We ran GGA-PBEsol on Ru (Fm-3m) (compression ∥ [100], all other σij = 0) (remark: not checked against measurements; in r2SCAN an instability sets in before the peak) and found that its compressive σ_ideal (Cauchy stress, first peak) is 50.4 GPa and its engineering compressive strain at the ideal compressive strength is 15 %.

We ran GGA-PBEsol on NbN (Fm-3m) (in compression along [111], other stresses relaxed) (remark: not checked against measurements; in r2SCAN the structure is unstable, or nearly so, even before it's strained; earlier instabilities weren't tested) and found that its compressive σ_ideal (Cauchy stress, first peak) is 37.4 GPa and its engineering compressive strain at the ideal compressive strength is 18 %.